Simulation summary

transition-state theory on r2SCAN+rVV10 gives the reaction MoO2Cl2 → MoOCl2(H)* + O* (in which the surface's Si-Ge bond parts, with what it took from the surface in brackets, with further changes of bonds) on Si₀.₅Ge₀.₅(100) whose mixed Si-Ge dimers bear OH on Si and H on Ge, on alternating sides of the row (1.22 nm² supercell, gas pressure 10 Pa) (remark: this method missed its lab check on sticking probabilities; a lower, reacted state exists; one random arrangement of the alloy; other bonds change too; the product can fall back, so it assumes a further step that takes 1 s; with estimated vibrations) a log10 of the net rate per site in s⁻¹ at 150 °C, for this reaction in the absence of competing ones of -2.6, a log10 of the net rate per site in s⁻¹ at 250 °C, for this reaction in the absence of competing ones of -2.4, a log10 of the net rate per site in s⁻¹ at 350 °C, for this reaction in the absence of competing ones of -2.3 and a log10 of the net rate per site in s⁻¹ at 450 °C, for this reaction in the absence of competing ones of -3.4.
transition-state theory on optB88-vdW//r2SCAN+rVV10 gives the reaction Si-H* + Ru(dmbd)(CO)3 → Si-Ru(CO)3(dmbd·H)* (Ru(dmbd)(CO)3 = tricarbonyl(2,3-dimethylbutadiene)ruthenium) on (NH₂ + H)/Si(100)-(2×1) (1 NH₂ and 1 H per dimer, all NH₂ on the same side of the row) (1.18 nm² supercell, gas pressure 10 Pa) (remark: r2SCAN+rVV10 missed its lab check on sticking probabilities; the product can fall back, so it assumes a further step that takes 1 s; the saddle may be that of another motion; with estimated vibrations) a log10 of the net rate per site in s⁻¹ at 150 °C, for this reaction in the absence of competing ones of -12.2, a log10 of the net rate per site in s⁻¹ at 250 °C, for this reaction in the absence of competing ones of -12.6, a log10 of the net rate per site in s⁻¹ at 350 °C, for this reaction in the absence of competing ones of -13.0 and a log10 of the net rate per site in s⁻¹ at 450 °C, for this reaction in the absence of competing ones of -13.2.
transition-state theory on r2SCAN+rVV10 gives the reaction Hf(NMe2)4 → Hf(NMe2)3* + NMe2* (Hf(NMe2)4 = tetrakis(dimethylamido)hafnium) at a full inhibitor layer of (dimethylamino)trimethylsilane (bound by SiMe3(NMe2) + H* → SiC3H9* + C2H7N; 3.1 per nm²) on hydroxylated monoclinic HfO₂(1̄11) slab with a terminal OH density of 2.3 nm⁻² and a bridging OH density of 2.3 nm⁻² (1.31 nm² supercell, gas pressure 10 Pa) (remark: not checked against measurements; from a constrained structure, not a true saddle; the final products' energy is unknown; with estimated vibrations) a log10 of the net rate per site in s⁻¹ at 150 °C, for this reaction in the absence of competing ones of -55.6, a log10 of the net rate per site in s⁻¹ at 250 °C, for this reaction in the absence of competing ones of -46.7 and a log10 of the net rate per site in s⁻¹ at 350 °C, for this reaction in the absence of competing ones of -40.6.
r2SCAN+rVV10 predicts that H2O adsorbed on a full inhibitor layer of trimethoxy(phenyl)silane (bound by SiPh(OMe)3 + H* → SiC8H11O2* + CH4O; 2.1 per nm²) on amorphous SiO2 with 4.1 OH per nm² (1.45 nm² cell) (remark: one patch of a glass that a learned potential made; the slab has a lower form) has a minimum O(molecule)–H(surface) distance of 1.76 Å, a minimum H(molecule)–O(surface) distance of 1.76 Å and a net QTAIM (Bader) charge of the adsorbed species of 0.00 e.
optB88-vdW//r2SCAN+rVV10 predicts that HfCl4 adsorbed on a full inhibitor layer of imidazole (bound by imidazole → C3H3N2* + ½ H2; 4.4 per nm²), less one molecule per cell, on clean (0001) surface of ruthenium (supercell area of 1.57 nm²) (remark: not checked against measurements) has a non-dissociative adsorption energy (negative if bound) of -2.51 eV.
transition-state theory on r2SCAN+rVV10 predicts that the reaction [C8H18O3P]* + MoO2Cl2 → Cl* + [C8H18O3P]MoO2Cl* at a full inhibitor layer of octylphosphonic acid (bound by OctPO3H2 → PC8H18O3* + ½ H2; 5.9 per nm²) on clean (110) surface of molybdenum (1.54 nm² supercell, gas pressure 10 Pa) (remark: not checked against measurements; a structure isn't fully relaxed; from a constrained structure, not a true saddle; its electronic state is in doubt; with estimated vibrations) has a base-10 logarithm of the Arrhenius A factor for reaction from the adsorbed precursor state in s⁻¹ at 400 °C of 11.5 and a log10 of the surface reaction rate constant relative to the adsorbed state, k in s⁻¹, T = 400 °C of -22.7.
rev-vdW-DF2//r2SCAN+rVV10 gives the reaction C5H7N2* + H2 → IMe + H* at a full inhibitor layer of 1,3-dimethylimidazol-2-ylidene (bound by IMe → C5H7N2* + ½ H2; 3.4 per nm²) on bare W(110) (1.48 nm² cell) (remark: r2SCAN+rVV10 missed its lab check on layers' densities and losses; the saddle may be that of another motion) a barrier height measured from the adsorbed state of 0.41 eV, an energy of the transition state with respect to the separated reactants of 0.36 eV and a max ΔE‡ from a minimum on the path of 1.10 eV.
transition-state theory on r2SCAN+rVV10 predicts that the reaction [C4H9S]* + Si2Cl6 → Cl* + [C4H9S]Si(SiCl3)Cl2 at a full inhibitor layer of butanethiol (bound by BuSH → C4H9S* + ½ H2; 5.6 per nm²), less one molecule per cell, on bare TiN(100) (1.78 nm² cell, gas at 10 Pa) (remark: not checked against measurements; the reference layer relaxed to a lower form; with estimated vibrations) has a k_B T² d ln k/dT for the reaction from the adsorbed state at 400 °C of 2.13 eV, a base-10 logarithm of the Arrhenius A factor for reaction from the adsorbed precursor state in s⁻¹ at 400 °C of 11.8, a log10 of the surface reaction rate constant relative to the adsorbed state, k in s⁻¹, T = 400 °C of -4.2 and a log10 of the reaction probability per impingement at T = 400 °C of -18.9.
transition-state theory on optB88-vdW//r2SCAN+rVV10 gives Si(NCO)4 adsorbed on a full inhibitor layer of aniline (bound by aniline → C6H6N* + ½ H2; 5.4 per nm²) on clean (111) surface of copper (supercell area of 1.48 nm²) (remark: not checked against measurements; with estimated vibrations) a log10[k_des,mol (s⁻¹)] at 150 °C of 12.3.
r2SCAN+rVV10 gives the reaction RuCp2 → Ru(C5H5)* + C5H5* (RuCp2 = bis(cyclopentadienyl)ruthenium) on clean (010) surface of orthorhombic NiSi (Pnma, b < a and b < c) (supercell area of 1.13 nm²) (remark: this method missed its lab check on barriers; a higher saddle may lie on the way; a structure isn't fully relaxed; crowded by its periodic images; the path was followed in a higher electronic state; the slab has a lower form) an energy of the transition state with respect to the separated reactants of -0.81 eV.
transition-state theory on rev-vdW-DF2//r2SCAN+rVV10 (no better than guessing on published processes) predicts that the initial uptake of TiBr4 with no inhibitor on bare TiN(100) surface versus an amorphous SiO₂ surface with 4.1 OH per nm² (precursor pressure of 10 Pa) (remark: this method missed its lab check on sticking probabilities; first steps on ideal surfaces, not a film's selectivity; one patch of a glass that a learned potential made; the reference surface relaxed to a lower form; the slab has a lower form; this approach missed its lab check on selectivity; uptake on SiO2 is rough; uptake on TiN(100) may be too high) has a log₁₀(r(TiN(100))/r(SiO₂)), T = 250 °C of 4.0, a log₁₀(r(TiN(100))/r(SiO₂)), T = 400 °C of 4.2 and a log₁₀(r(TiN(100))/r(SiO₂)), T = 550 °C of 4.2.
transition-state theory on optB88-vdW//r2SCAN+rVV10 predicts that the reaction Ru(dmbd)(CO)3 → C9H9O3Ru* + H* (by C-H scission, on the surface's metal atoms; Ru(dmbd)(CO)3 = tricarbonyl(2,3-dimethylbutadiene)ruthenium) on bare cubic TaN(100), distorted (1.54 nm² cell, gas at 10 Pa) (remark: r2SCAN+rVV10 missed its lab check on sticking probabilities; a structure isn't fully relaxed; assumes that the H is carried off; includes a rearrangement of the surface; its electronic state is in doubt; other bonds change too; the adsorbed molecule has a nearly broken bond; the ideal slab's distortion is peculiar to this cell; with estimated vibrations) has a log10 of the net rate per site in s⁻¹ at 150 °C, for this reaction in the absence of competing ones of 1.6, a log10 of the net rate per site in s⁻¹ at 250 °C, for this reaction in the absence of competing ones of 3.7, a log10 of the net rate per site in s⁻¹ at 350 °C, for this reaction in the absence of competing ones of 4.1 and a log10 of the net rate per site in s⁻¹ at 450 °C, for this reaction in the absence of competing ones of 4.1.
transition-state theory on HSE06-D3(BJ)//r2SCAN+rVV10 predicts that the reaction MoOCl4 → MoOCl3* + Cl* on amorphous InGaZnO₄ with 6.9 OH/nm² (1.16 nm² supercell, gas pressure 10 Pa) (remark: r2SCAN+rVV10 missed its lab check on sticking probabilities; a higher saddle may lie on the way; one patch of a glass that a learned potential made; other bonds change too; the slab has a lower form) has a log10 k_r (reverse reaction, k_r in s⁻¹) at 250 °C of 10.4.
optB88-vdW//r2SCAN+rVV10 gives the reaction C8H11O2Si* + H2 → C8H12O2Si + H* at a full inhibitor layer of trimethoxy(phenyl)silane (bound by SiPh(OMe)3 + H* → SiC8H11O2* + CH4O; 1.8 per nm²) on amorphous Al₂O₃ with 7.2 OH/nm² (supercell area of 1.11 nm²) (remark: r2SCAN+rVV10 missed its lab check on layers' densities and losses; one patch of a glass that a learned potential made; the slab has a lower form) a ΔE, separated reactants → separated products of 2.59 eV.
rev-vdW-DF2//r2SCAN+rVV10 gives the reaction Hf(NO3)4 → Hf(NO3)3* + NO3* on native cobalt oxide, modelled as wurtzite CoO(0001) with 5.7 bridging OH/nm² (supercell area of 1.40 nm²) (remark: not checked against measurements; this method nearly closes the oxide's gap) an adsorbed-product state energy with respect to the isolated reactants of -2.63 eV.
transition-state theory on HSE06-D3(BJ)//r2SCAN+rVV10 predicts that the reaction Ru(acac)(CO)2* + H2 → RuH(CO)2* + Hacac on Cu2O(100) with 5.6 bridging OH per nm² (a model of copper's native oxide), carrying the product of O-H* + Ru(acac)2(CO)2 → O-Ru(acac)(CO)2* + Hacac (1.43 nm² supercell, gas pressure 10 Pa) (remark: not checked against measurements; a lower path may exist; the precursor's own reaction is doubtful; the reference surface relaxed to a lower form; the surface rearranged as it relaxed) has a log10 of the net rate per site in s⁻¹ at 150 °C, for this reaction in the absence of competing ones of -3.7, a log10 of the net rate per site in s⁻¹ at 250 °C, for this reaction in the absence of competing ones of -2.3, a log10 of the net rate per site in s⁻¹ at 350 °C, for this reaction in the absence of competing ones of -1.6 and a log10 of the net rate per site in s⁻¹ at 450 °C, for this reaction in the absence of competing ones of -1.1.
transition-state theory on optB88-vdW//r2SCAN+rVV10 predicts that the reaction MoOF3* + H2 → MoHOF2* + HF on AlN(0001) with every outermost Al atom capped by NH₂ or NH₃ in a 3:1 ratio, after MoOF₄ reacts at N-H* to give N-MoOF₃* and HF (1.00 nm² supercell, gas pressure 10 Pa) (remark: not checked against measurements; the polar slab has an unscreened field; the precursor's own reaction is doubtful; the reference surface relaxed to a lower form) has a k_B T² d ln k/dT for the reaction from the adsorbed state at 250 °C of 1.39 eV, a log10 of the surface reaction rate constant relative to the adsorbed state, k in s⁻¹, T = 250 °C of -3.3, a log10 k_r (reverse reaction, k_r in s⁻¹) at 250 °C of 9.7, an Arrhenius activation energy of the gaseous product's desorption step, 250 °C of 0.46 eV, a log10 of the rate coefficient for desorption of the gaseous product in s⁻¹ at 250 °C of 10.6 and a log10 of the reaction probability per impingement at T = 250 °C of -16.4.
transition-state theory on optB88-vdW//r2SCAN+rVV10 gives the reaction O-H* + Zr(NMe2)4 → O-Zr(NMe2)3* + HNMe2 (Zr(NMe2)4 = tetrakis(dimethylamido)zirconium) at a full inhibitor layer of aniline (bound by aniline + OH* → C6H6N* + H2O; 2.3 per nm²), less one molecule per cell, on hydroxylated m-ZrO₂(1̄11) with 4.5 bridging OH/nm² (1.33 nm² supercell, gas pressure 10 Pa) (remark: not checked against measurements; other bonds change too; with estimated vibrations) a log10 of the net rate per site in s⁻¹ at 150 °C, for this reaction in the absence of competing ones of 4.2, a log10 of the net rate per site in s⁻¹ at 250 °C, for this reaction in the absence of competing ones of 4.1 and a log10 of the net rate per site in s⁻¹ at 350 °C, for this reaction in the absence of competing ones of 4.1.
optB88-vdW//r2SCAN+rVV10 gives the reaction Ru(PhEt)(Et-chd) → Ru(Et-chd)* + PhEt* (Ru(PhEt)(Et-chd) = (1-ethyl-1,4-cyclohexadiene)(ethylbenzene)ruthenium) on clean (0001) surface of cobalt (supercell area of 1.47 nm²) (remark: r2SCAN+rVV10 missed its lab check on barriers; from a constrained structure, not a true saddle) an energy of the transition state with respect to the separated reactants of -1.78 eV.
transition-state theory on optB88-vdW//r2SCAN+rVV10 gives tricarbonyl(2,3-dimethylbutadiene)ruthenium adsorbed on (0001) surface of β-Si₃N₄ bearing 6.0 chlorine atoms and 6.0 NH groups per square nanometer (1.50 nm² supercell, gas pressure 10 Pa) (remark: not checked against measurements) a lg θ_eq for molecular adsorption at 250 °C, with no reactions considered of -8.9.